Simulation summary

| crystal | space group | method | remark | mixing enthalpy with respect to R3 Zn2HfGeO6 and R3 Cd2HfGeO6 [meV/atom] |
|---|---|---|---|---|
| ZnCdHfGeO6 | R3, #146 | LDA+U | doubtful: it includes the strain energy of another functional's geometry | 21.57 |